InGa2AlSe6 (C2/c), (001) surface, 6.5 Å film by r²SCAN -> electron affinity χ 4.3 eV